Calculated properties

Q: What does r2SCAN+U shifted to the HSE06 gap give for MnInMoF6 (P-31c, trigonal)?
A: The long-wavelength refractive index is 1.65, the optical dielectric constant is 2.73, the refractive index at a wavelength of 589 nm is 1.69, the optical birefringence (λ → ∞) is 0.022, the double refraction for 589 nm light is 0.026 and the Abbe's number is 22.